- Cd-substituted wurtzite ZnO (8.33% cation-site substitution), (0001) film, +1% epitaxial strain, one Zn44Cd4O48 SQS supercell: r²SCAN+rVV10 average Z*_Born(Zn) for directions perpendicular to c 2.12 e, mean Z*∥(Zn), parallel to c 2.14 e, average Z*_Born(Cd) for directions perpendicular to c 2.21 e, mean Z*∥(Cd), parallel to c 2.24 e, average Z*_Born(O) for directions perpendicular to c -2.13 e, mean Z*∥(O), parallel to c -2.15 e